Calculated properties

near-interfacial indium vacancy in the Al₂O₃/In₀.₅Ga₀.₅As(110) system, 2.6 Å deep in In₀.₅Ga₀.₅As at the lower interface 2, In₀.₅Ga₀.₅As(110)/Al₂O₃, 4 As neighbours by DFT-HSE06 (remark: one site in one model; one charge is only metastable; the defect moves or rebonds away from this site; includes a wider rearrangement of the stack; this method missed its lab check) -> transition level above valence band of In0.5Ga0.5As (+1/0) 0.89 eV, transition level below conduction band of In0.5Ga0.5As (+1/0) -0.37 eV, transition level above valence band of amorphous Al2O3 (+1/0) 4.19 eV, transition level below conduction band of amorphous Al2O3 (+1/0) 1.25 eV